{"formula": "Nb4Cr2Si5", "sg": "Ibam", "case": "neutral Cr vacancy, Cr-rich", "xc": "r2SCAN", "unrelaxed formation energy [eV]": 1.62, "change of net moment [μB]": 2.2}
{"formula": "MnCu3", "sg": "I4/mmm", "case": "(001) surface plane, MnCu-terminated, with 2 Cu beneath", "xc": "r2SCAN", "work function [eV]": 4.21}
{"formula": "Ba2Ca2Ni3C5", "sg": "C2/m", "case": "(20-1) surface, ending in Ba over Ni and, on the other side, ending in NiC over Ba", "xc": "r2SCAN", "mean surface energy [J/m²]": 1.11, "mean tensile surface stress averaged over directions [N/m]": 1.3}
{"formula": "Au2P2Se6", "sg": "C2/m", "xc": "r²SCAN+rVV10", "nearest neighbours (P–Se) [Å]": 2.16, "nearest neighbours (Au–Se) [Å]": 2.58}
{"formula": "Mg2CdZnSe4", "sg": "I-42m", "case": "vacant cadmium site", "xc": "r²SCAN+rVV10 with HSE06 band edges", "emission width at 300 K (electron capture at charge -1) [eV]": 0.39}
{"formula": "Co2FeSi", "sg": "Fm-3m", "case": "(110) surface, ending in Co2FeSi over Co2FeSi", "xc": "r2SCAN", "surface energy [J/m²]": 2.32}
{"formula": "SrNi2F6", "sg": "P-31m", "case": "(10-10) surface plane, SrF2-terminated, with Ni beneath, from the bulk band edges", "xc": "HSE06", "electron affinity [eV]": 0.51}
{"formula": "H-type La2Si2O7", "sg": "P-1", "case": "oxygen-site carbon, Wyckoff 2i, x = 0.3, y = 0.9, z = 0.98, growth conditions giving the defect its lowest formation energy", "xc": "r²SCAN with HSE06 band edges", "remark": "further charges may be stable", "formation energy with Fermi level at valence band top (charge +4) [eV]": -7.91, "formation energy with Fermi level at valence band top (charge +3) [eV]": -5.21, "formation energy with Fermi level at valence band top (charge +2) [eV]": -2.28, "formation energy with Fermi level at valence band top (charge +1) [eV]": 0.57, "formation energy with Fermi level at valence band top (charge 0) [eV]": 3.73, "formation energy with Fermi level at valence band top (charge -1) [eV]": 6.95}
{"formula": "C", "sg": "Fd-3m", "case": "Al on C's site next to N on C's site", "xc": "r2SCAN", "transition level above valence band (+1/0) [eV]": -0.17, "transition level above valence band (0/-1) [eV]": 3.99, "transition level above valence band (-1/-2) [eV]": 4.61}
{"formula": "RuIrO4", "sg": "I41md", "case": "(101) surface plane, terminated by half a plane of Ru, with O and IrO2 beneath", "xc": "r2SCAN", "work function [eV]": 4.87}
{"formula": "SiS1.778Se0.222", "sg": "Ibam", "case": "random-alloy phase", "xc": "HSE06", "calculated band gap with spin-orbit coupling [eV]": 3.61, "calculated least direct gap [eV]": 3.97, "calculated gap bowing [eV]": 1.10}
{"formula": "rutile TiO2", "sg": "P42/mnm", "case": "interstitial hydrogen", "xc": "r²SCAN with HSE06 band edges", "remark": "further charges may be stable", "emission width at 300 K (hole capture at charge 0) [eV]": 0.57}
{"formula": "CuInSeS", "sg": "Cc", "case": "interstitial H", "xc": "HSE06", "transition level above valence band (+1/0) [eV]": 1.00, "transition level below conduction band (+1/0) [eV]": 0.00}
{"formula": "Ni2Te3O8", "sg": "C2/c", "case": "(110) surface plane, O-terminated, with Ni beneath, from the bulk band edges", "xc": "r²SCAN+U", "ionization potential [eV]": 6.31}
{"formula": "Ag2VO2(AsO4)", "sg": "P-1", "case": "oxygen interstitial", "xc": "r²SCAN with HSE06 band edges", "unpaired electrons (charge +1)": 1, "unpaired electrons (charge 0)": 0.00, "unpaired electrons (charge -1)": 1, "unpaired electrons (charge -2)": 0.00}
{"formula": "Tb3CuSiSe7", "sg": "P63", "case": "copper-site cobalt", "xc": "r²SCAN with HSE06 band edges", "remark": "4f levels left out", "transition level above valence band (+1/0) [eV]": 0.92, "transition level below conduction band (+1/0) [eV]": 1.43, "transition level above valence band (0/-1) [eV]": 2.35, "transition level below conduction band (0/-1) [eV]": 0.01}
{"formula": "α-CaZn2(PO4)2", "case": "(010) surface plane, O-terminated, with Zn beneath, from the bulk band edges", "xc": "HSE06", "ionization potential [eV]": 8.35}
{"formula": "SrFeB", "sg": "P4/nmm", "xc": "r²SCAN+rVV10", "exfoliation energy [meV/Å²]": 71.5, "exfoliation energy [meV/atom]": 163, "layer states at Fermi level [per eV per atom]": 0.68, "layer work function [eV]": 3.12, "layer net moment [μB per formula unit]": 1.58}
{"formula": "Be4TeO7", "sg": "F-43m", "case": "(110) surface plane, terminated by half a plane of Be2O4, with Be2TeO3 beneath, from the bulk band edges", "xc": "HSE06", "electron affinity [eV]": 5.95}
{"formula": "C8H12MnN10O2", "sg": "Cc", "case": "(010) surface, ending in H over H, H, H, 2 C, NH, N (out of ON2), C, C, H, N, ON (out of ON2), N, Mn and H", "xc": "r²SCAN+rVV10", "moment within spheres of topmost atoms (Mn) [μB]": 4.09}
{"formula": "Li2MnSiO4", "sg": "Pmn21", "case": "(120) surface plane, Li-terminated, with MnO, O and LiO beneath, from the bulk band edges", "xc": "HSE06", "electron affinity [eV]": 0.67}
{"formula": "Ba3(VO)2(PO4)4", "sg": "P-1", "case": "vacant barium site, Wyckoff position 2i (0.42, 0.79, 0.41)", "xc": "r²SCAN with HSE06 band edges", "remark": "further charges may be stable", "unpaired electrons (charge +2)": 2, "unpaired electrons (charge -1)": 1, "unpaired electrons (charge -2)": 0.00}
{"formula": "Cu3VSe4", "sg": "P-43m", "case": "interstitial Cu, in the growth that favours it most", "xc": "r²SCAN with HSE06 band edges", "formation energy with Fermi level in mid gap [eV]": 0.86}
{"formula": "GaSb", "case": "antimony-on-gallium antisite defect", "xc": "r²SCAN+rVV10 with HSE06 band edges", "transition level above valence band (+2/+1) [eV]": 0.25, "transition level below conduction band (+2/+1) [eV]": 0.62, "transition level above valence band (+1/0) [eV]": 0.71, "transition level below conduction band (+1/0) [eV]": 0.17}